Simulation summary

## Al0.75Sc0.25N in the layered hexagonal phase constrained flat, with anion-site O at 6.25% and compensating cation vacancies at 2.08% of cation sites, εxx = εyy = +2% referred to the wurtzite phase's (0001) plane, one SQS realization, Al35Sc12N45O3
LDA results
remark: not checked against measurements
relative energy with respect to the wurtzite film: 118.9 meV per formula unit

## Ca/Hf co-substituted AlN in the layered hexagonal phase, kept flat, with cation-site fractions of 16.7% and 16.7%, respectively, εxx = εyy = -1% referred to the wurtzite phase's (0001) plane, one SQS realization, Al32Ca8Hf8N48
r²SCAN+rVV10 results
remark: not checked against measurements
relative energy with respect to the wurtzite film: 372.7 meV per formula unit